DFT results

formula, space group, system, functional, remark, result
amorphous In-Zn oxide (In:Zn = 1:3), -, "Zn atom (bonded to 4 O; 3.54 Å from the defect) at interstitial H (charge +1; as a hydroxyl; nearest metals Zn at 2.4 Å, In at 2.5 Å, Zn at 2.5 Å, In at 2.6 Å and Zn at 3.0 Å)", r2SCAN meta-GGA, "not checked against measurements; a learned potential made the glass; without the cell's charged background, about 0.2 eV higher per unit of positive charge; with the core hole its sign may differ", initial-state contribution to the Zn 1s binding energy shift from the average over Zn atoms in the defect-free film 0.27 eV; initial-state Zn 1s core-level binding energy shift relative to the same atom in the defect-free structure -0.01 eV
Ru, P63/mmc, "ordered alloy with Zn on 1 of 16 Ru sites, neutral Ru15Zn cell of symmetry P-6m2", DFT (PBEsol), -, average cell edge a reduced to the host unit cell 2.692 Å; mean c lattice constant per host cell 4.254 Å
SiH3SiHSiH3 adsorbed on Si-terminated Mo3Si(110) precovered with 14.8 F per nm², -, 1.35 nm² surface supercell, r2SCAN+rVV10//rev-vdW-DF2, the same calculation in rev-vdW-DF2 missed its lab check on clean surfaces; the surface itself rearranges; the layer rearranges into a lower form than its reference; an adsorbate has partly split; may include a further rebuilding of the surface, ΔE_ads relative to the clean surface (positive = weaker adsorption) 2.22 eV
clean InP(110), -, "etch step XeF2(g) → 2 F (each on 1 In) + Xe (near the surface, with no covalent bond to it) (XeF2 breaking its Xe-F bond), surface unit cell of 1.47 nm²", r2SCAN+rVV10, not checked against measurements, "ΔE‡ relative to the adsorbed state 0.08 eV; relative energy of the transition state, with the separated reactants as zero -0.62 eV; E_b,rev 3.19 eV"